Calculated properties

At the DFT-r2SCAN level, neutral Ba_Au (8-fold site) in barium gold silicide BaAu3Si in C2/m, no. 12 (30-atom supercell, referenced to the pure elements) shows a ΔEf of 1.01 eV.